Simulation summary

1. gaseous HSO2, name: hydridodioxosulfur: r2SCAN-D4//ωB97X-D3(BJ) (remark: not checked against measurements) vertical ionization energy 10.63 eV, adiabatic ionization energy (the cation is rearranged) 8.18 eV, vertical electron affinity 1.72 eV, anion vertical detachment energy 2.55 eV
2. gaseous Ru(MeCp)(NH2), name: amido(methylcyclopentadienyl)ruthenium: r2SCAN-D4//ωB97X-D3(BJ) (remark: not checked against measurements) vertical ionization energy 6.82 eV, adiabatic ionization energy 6.67 eV, adiabatic electron affinity 0.32 eV, anion vertical detachment energy 0.46 eV
3. gaseous HfCpMe3, name: (cyclopentadienyl)trimethylhafnium: B2GP-PLYP-D3(BJ)//ωB97X-D3(BJ) (remark: not checked against measurements) vertical ionization energy 8.86 eV, adiabatic ionization energy 8.30 eV
4. gaseous GaCl2(PH3), name: dichloro(phosphine)gallium: r2SCAN-D4//ωB97X-D3(BJ) (remark: not checked against measurements) vertical ionization energy 8.03 eV, adiabatic ionization energy 6.81 eV, vertical electron affinity 1.58 eV, adiabatic electron affinity (the anion is in loosely held pieces) 2.55 eV, anion vertical detachment energy (the anion is in loosely held pieces) 3.47 eV
5. gaseous TiCp(NH2), name: amido(cyclopentadienyl)titanium: B2GP-PLYP-D3(BJ)//ωB97X-D3(BJ) (remark: not checked against measurements) vertical ionization energy 6.05 eV, adiabatic ionization energy 5.98 eV
6. gaseous Si(vinyl)F2, name: difluoro(vinyl)silicon: B2GP-PLYP-D3(BJ)//ωB97X-D3(BJ) (remark: not checked against measurements) vertical ionization energy 8.75 eV, adiabatic ionization energy 7.41 eV, vertical electron affinity 0.99 eV, adiabatic electron affinity 1.68 eV, anion vertical detachment energy 2.37 eV
7. gaseous V(NMe2)4, name: tetrakis(dimethylamido)vanadium: B2GP-PLYP-D3(BJ)//ωB97X-D3(BJ) (remark: not checked against measurements) vertical ionization energy 5.83 eV, adiabatic ionization energy 5.06 eV, adiabatic electron affinity 0.17 eV
8. gaseous GeMe3I, name: iodotrimethylgermane: B2GP-PLYP-D3(BJ)//ωB97X-D3(BJ) (remark: not checked against measurements) vertical ionization energy 8.96 eV, adiabatic ionization energy 8.65 eV, adiabatic electron affinity (the anion is in loosely held pieces) 0.06 eV